DFT results

compound & case & theory & remark & result \\
\hline
amorphous SiO₂ bearing 2.1 O-bound trimethylsilyl (TMS) groups and 2.1 OH per square nanometer & band of the umbrella of CH3 bonded to Si (9 modes per cell), slab model with a cell area of 1.5 nm² & DFT (PBEsol) & not checked against measurements; one small patch, and a learned potential made the glass & IR intensity per cell from the dynamic dipole normal to the surface 62 km/mol \\
bare Si(001)-2×1 & band of the umbrella of GeH3 bonded to Si (one mode per cell) at the reacting site after the step GeH4(g) → GeH3* + H* (at the two atoms of one dimer (bare Si and bare Si)), slab model with a cell area of 2.4 nm² & DFT (PBEsol) & not checked against measurements; the product may have lower forms; rough, from few k-points & in-plane IR intensity per cell (x + y) 140 km/mol \\